Crystal; System; Functional; Remark; ¹⁷O C_Q [MHz]
amorphous In-Zn oxide (In:Zn = 2:1); O atom (bonded to 2 In and 2 Zn at 2.02 to 2.13 Å), defect-free, quenched sample 6; r2SCAN with semicore states; "such values missed their lab check; a learned potential made the glass"; -2.92